Calculated properties

Calculations on a neutral Bi interstitial in Na$_2$LaBiTe$_4$ [P2/m] (32-atom host supercell) with DFT (LDA) (remark: doubtful: the moment doesn't fit the electron count, so bands are partly filled on this k-mesh) yield a total spin magnetic moment of the cell of 0.524 Bohr magnetons and a maximum site-projected spin moment of 0.088 Bohr magnetons.
With WC, we obtain for a Ti-for-Mg substitution in wurtzite MgTe (sublattice concentration 1/24) a total spin magnetic moment of the cell of 2 Bohr magnetons and a maximum site-projected spin moment of 1.767 Bohr magnetons.
Calculations on Rh substituting for Mg in wolframite-type MgWO4 [P2/c] (1 in 4) with DFT-PBEsol (remark: doubtful: the moment doesn't fit the electron count, so bands are partly filled on this k-mesh) yield a total spin magnetic moment of the cell of 0.692 Bohr magnetons and a maximum site-projected spin moment of 0.285 Bohr magnetons.
Calculations on a neutral Ge vacancy (site 1 of 2) in Ge2Si5 [I-4m2] (70-atom cell) with DFT-PBEsol (remark: doubtful) yield a total spin magnetic moment of the cell of 0.245 Bohr magnetons and a maximum site-projected spin moment of 0.025 Bohr magnetons.